DFT results

gallium monoarsenide, vacancy–S complex (V_Ga–S_As), charge -1, spin 1/2, about Cs symmetry, nucleus: As with 4 Ga at 2.45 to 2.47 Å, 4.16 Å from the atom with the most spin, mean of 2 alike / DD-PBE0 on HSE06 geometries (remark: the isotropic part lacks core polarization) / isotropic hyperfine coupling to arsenic-75 7.50 MHz / axial component T of the As-75 hyperfine tensor (A∥ = a_iso + 2T) 10.3 MHz